Li3In3Sn5 (P-42m) was studied in G0W0 from HSE06 with spin-orbit coupling, where its energy margin of the topological classification (G0W0) equals 0.06 eV.